{"formula": "RbNpCl2F6", "sg": "#71", "xc": "r2SCAN+rVV10", "shortest Cl–Cl bond length [angstrom]": 2.00, "minimum Np–F interatomic distance [angstrom]": 2.06, "minimum Rb–F interatomic distance [angstrom]": 2.70}
{"formula": "Ni3Sn4", "sg": "C2/m", "xc": "DFT (r2SCAN)", "minimum Ni–Sn interatomic distance [angstrom]": 2.53}
{"formula": "BaCaMnTe3", "sg": "Pnma", "xc": "r2SCAN+rVV10", "minimum Mn–Te interatomic distance [angstrom]": 2.66, "minimum Ca–Te interatomic distance [angstrom]": 3.34, "minimum Ba–Te interatomic distance [angstrom]": 3.43}
{"formula": "NbMnAs", "sg": "#189", "xc": "DFT (r2SCAN)", "minimum Mn–As interatomic distance [angstrom]": 2.46, "minimum Nb–As interatomic distance [angstrom]": 2.69}
{"formula": "Ba2CmF8", "sg": "#12", "xc": "DFT (r2SCAN)", "closest curium–fluorine separation [angstrom]": 2.15, "minimum Ba–F interatomic distance [angstrom]": 2.62}
{"formula": "CaY5Bi6", "sg": "#12", "xc": "r2SCAN+rVV10", "minimum Y–Bi interatomic distance [angstrom]": 3.13, "minimum Ca–Bi interatomic distance [angstrom]": 3.19}
{"formula": "Nb3AlC", "sg": "#63", "xc": "DFT (r2SCAN)", "minimum Nb–C interatomic distance [angstrom]": 2.19, "minimum Nb–Al interatomic distance [angstrom]": 2.71}
{"formula": "Ni4GaSb12", "sg": "#204", "xc": "DFT (r2SCAN)", "minimum Ni–Sb interatomic distance [angstrom]": 2.58, "minimum Ga–Sb interatomic distance [angstrom]": 3.42}